Calculated properties

According to r2SCAN on HSE06 geometries, Ga on Al's site next to Mg on Al's site in θ-Al2O3 in C2/m (charge 0, spin 1/2, on the Al site with 4 O at a mean 1.77 Å and the Al site with 6 O at a mean 1.93 Å, about C1 symmetry) (remark: HSE06, which gave the structure, may spread the hole too far) has a total spin population on the Al atoms of -0.02 electrons, a total spin population on the Ga atoms of 0.00 electrons, a total spin population on the Mg atoms of 0.00 electrons and a total spin population on the O atoms of 1.02 electrons. At the r2SCAN+rVV10 level, the reaction F* + H* → HF(g) (recombinative desorption) at the two atoms of one dimer (Ge-F and Sn-H) on otherwise Cl-covered Ge(001)-2×1 (2.56 nm² cell) (remark: not checked against measurements) shows an overall reaction energy, products separated of 1.20 eV, an E<sub>rxn</sub>, adsorbed final state, no desorption of 0.56 eV and a desorption energy of the volatile product of 0.64 eV. According to DFT (r2SCAN), vacancy-mediated migration of Ir in TiN in Fm-3m, No. 225 (replacing nitrogen, with a nitrogen-site vacancy as its partner) has a Bader charge of Ir in the lowest-energy configuration of -1.57 e, a magnetic moment of the iridium atom in the minimum-energy configuration of 0 Bohr magnetons, a ground-state relaxation volume of 15.9 Å^3, a shortest Ir-Ti distance in the lowest-energy state of 2.29 Å and a shortest Ir-N distance in the lowest-energy state of 2.96 Å. At the harmonic transition-state theory on rev-vdW-DF2 level, CH<sub>3</sub>CH(CH<sub>3</sub>)O* dissociation to CH<sub>3</sub>C(CH<sub>3</sub>)O* and H* on C54-phase TiSi<sub>2</sub>(131) with mixed Si/Ti termination (indexed with a < b < c) (remark: this method missed its lab check on barriers) shows a log10 of the rate constant of the forward reaction in s⁻¹ at 200 °C of 2.9, a log10 of the rate constant of the forward reaction in s⁻¹ at 300 °C of 4.7, a log10 of the rate constant of the forward reaction in s⁻¹ at 400 °C of 5.9 and a common logarithm of the rate constant of the back reaction in s⁻¹ per site, at 300 °C and unit coverages of 8.2. According to r2SCAN-D4//ωB97X-D3(BJ), an intermediate in the gas-phase formation of Hf(CH3O)3Cl and Al(CH3O)Cl2 from Hf(CH3O)4 and AlCl3 via ligand exchange (singlet state, old and new bonds both present) (remark: not checked against measurements) has a ΔH(298 K) relative to separated reactants of -195.6 kJ mol⁻¹. According to HSE06//r2SCAN+rVV10, the reaction O(surface) + H2S(g) → S(surface) + H2O(g) on rearranged form of bare monoclinic ZrO2(001), after replacing 8.4 O per nm² by S (lateral cell area of 1.07 nm²) (remark: not checked against measurements; a rebuilt layer, which a real surface needn't reach) has a mean differential reaction energy over the range from zero to this coverage of 0.23 eV and an average reaction energy from 5.6 per nm² to this coverage of 0.73 eV. At the DD-r2SCAN level, Sn<sub>Si</sub>–Se<sub>Si</sub> in Si (energetically preferred configuration in each charge state) shows a lowest principal value of the elastic dipole tensor for q = +2, E<sub>F</sub> = E<sub>VBM</sub> (positive = expansive) of 9.8 eV, an elastic dipole P<sub>mid</sub> (intermediate eigenvalue, positive for outward expansion of the crystal), charge +2, E<sub>F</sub> = VBM of 10.7 eV and a highest principal component of the elastic dipole tensor, P<sub>max</sub> (charge state +2, Fermi level at the valence band maximum, positive for expansion of the host) of 10.7 eV. At the transition-state theory on r2SCAN+rVV10 level, the reaction Si-O + CH3OH → Si-OCH3 + H-O of one molecule with one Si-O bond in carbon-doped oxide (SiCOH) with one CH3 for every three Si (amorphous Si<sub>30</sub>C<sub>10</sub>O<sub>55</sub>H<sub>30</sub> model) (attack at the Si of one SiO3C1 unit, 1.64 Å bond taken as typical, leaving O shared by 2 Si with a bridging angle of 132°) (remark: not checked against measurements; the glass is a bond-switching model; no tunnelling or back reaction) shows a log₁₀ A (pre-exponential factor A in s⁻¹, with zero-point correction, 25 °C) of 13.1, a log10(k/s⁻¹) at 400 °C, with the molecule already next to the bond of -0.3, a log₁₀ of the pseudo-first-order rate constant per bond in s⁻¹, in equilibrium with gas at 1 bar and 400 °C of -4.3, a log₁₀ A (pre-exponential factor A in s⁻¹, with zero-point correction, 400 °C) of 12.1, a log10(k/s⁻¹) at 900 °C, with the molecule already next to the bond of 4.7 and a log₁₀ of the pseudo-first-order rate constant per bond in s⁻¹, in equilibrium with gas at 1 bar and 900 °C of -0.4. According to r2SCAN+rVV10//rev-vdW-DF2, the MoO<sub>2</sub>I<sub>2</sub>* + H* → MoO<sub>2</sub>I* + HI* step on the (111) surface of Mo (remark: the same calculation in rev-vdW-DF2 missed its lab check; a bond is so stretched that an adsorbate may be little more than its pieces; no saddle, and the path may rise further; the top lies below the separated reactants or products) has a proposed-path barrier height with the reactants adsorbed far apart as the zero of energy of 2.32 eV. At the hybrid DFT (HSE06) level, Si<sub>Ge</sub>–As<sub>Ge</sub> in rutile GeO<sub>2</sub> (charge 0, spin 1/2, about C2v symmetry, nucleus: O with 1 Si at 1.78 Å, 1 Ge at 1.93 Å and 1 As at 1.95 Å, 1.95 Å from the atom with the most spin, mean of 2 alike) (remark: this charge is never the stable one) shows a ¹⁷O A-tensor eigenvalue of smallest magnitude of -70.8 MHz, a ¹⁷O principal hyperfine coupling constant (middle by magnitude) of -71.4 MHz, a ¹⁷O principal hyperfine coupling constant (largest in magnitude) of -123 MHz and an A<sub>iso</sub>^core(¹⁷O) of 12.9 MHz. At the HSE06+D3(BJ) level, the oxygen vacancy (V_O) close to the interface of SnO(001) with amorphous Al<sub>2</sub>O<sub>3</sub> (at a depth of 0.8 Å in amorphous Al<sub>2</sub>O<sub>3</sub> from interface 2, 2-fold coordinated by Al) (remark: one site in one model; shallow levels aren't counted) shows a charge state stable throughout the band gap of SnO of 0.00 e. At the PBEsol ΔSCF on r2SCAN+rVV10 geometries level, a surface Ga atom (bonded to 3 N, and to S of the adsorbate; 1.8 Å below the adsorbate-free surface's top heavy atom) beside the adsorbed product of the step NH2* + H2S → SH* + NH3 on GaN(10-10), with one NH2 on each top Ga and one H on each top N (coverage 1.01 per nm²) (remark: its lab check passed, but had no case like this; the product may have lower forms) shows a ΔBE(Ga 2p3/2) vs. the substrate peak of 0.29 eV. According to DFT (r2SCAN), Pt<sub>Al</sub> in Al<sub>2</sub>Au in Fm-3m, No. 225 (rich limits from the elemental reference phases or the onset of spontaneous vacancy formation, neglecting secondary compound phases) (remark: not checked against measurements) has a defect formation energy of dissolved Pt, Au-rich chemical potentials, bulk Pt reference of -0.08 eV and a defect formation energy of dissolved Pt, Al-rich chemical potentials, bulk Pt reference of 0.65 eV. At the hybrid DFT (HSE06) level, a Si dangling bond (backed by three Si) near the interface of HfSiO4 on Si(001) (0.6 Å into the Si from interface 1, the upper (001) face of Si against HfSiO4, total charge +1, reaction: Si-H → bare Si + H in a nearby bond) (remark: one path at one site in one model; this method missed its lab check) shows a reverse barrier of 0.93 eV. At the HSE06 on r2SCAN geometries level, an O atom (bonded to 1 Ga and 2 Zn at 1.78 to 1.95 Å) in amorphous phase of In-Ga-Zn-O with 2:3:1 cation stoichiometry (quenched structure 4, no defects) (remark: such values missed their lab check; a learned potential made the glass) shows a ¹⁷O quadrupole coupling C_Q (eQV_zz/h) of 5.51 MHz. At the PBE0-D3(BJ)/SMD//B3LYP-D4 with no outer waters and a literature proton hydration energy level, the aqueous acid–base equilibrium [Sc(C<sub>2</sub>H<sub>5</sub>O<sub>7</sub>P<sub>2</sub>)(H<sub>2</sub>O)<sub>4</sub>] ⇌ H⁺ + [Sc(C<sub>2</sub>H<sub>5</sub>O<sub>7</sub>P<sub>2</sub>)(OH)(H<sub>2</sub>O)<sub>3</sub>]⁻ (ligand, in any protonation state: 1-hydroxyethane-1,1-diphosphonate) (remark: the same calculation in ωB97M-V/SMD missed its lab check; the method's mean absolute error on like measurements is 4.1 log units) shows an acid dissociation exponent at 25 °C of 5.0.